* hexagonal LiZnSb (lithium zinc antimonide) (P6₃mc), +1.2% uniaxial strain along [010]: AM05+U electron effective mass 0.31 electron masses
* monoclinic AgAu₃S₂ (C2/m): DFT-PBE (remark: doubtful: the gap is so narrow that the bands may be inverted) electron effective mass 0.31 electron masses
* monoclinic ScAl₃O₆ (Cm): vdW-DF-cx (remark: doubtful) electron effective mass 1.38 electron masses
* rhombohedral YLuO₃ (R-3c): DFT (LDA) electron effective mass 0.48 electron masses